First-principles data

Crystal	Space group	Method	High-frequency dielectric constant calculated with r2SCAN
ZnMo3Te4	P1	r2SCAN, on the structure from r2SCANh	17.83
orthorhombic Al2AuInLi2Pd2Ti3	Imm2	r2SCAN, on the structure from B3LYP	24.27
tetragonal CdSb2	P41212	r2SCAN, on the structure from r2SCANh	12.13